First-principles data

formula	space group	functional	intraband plasma frequency [eV]
α-moly disilicide	I4/mmm	r2SCAN, from the optical spectrum	2.31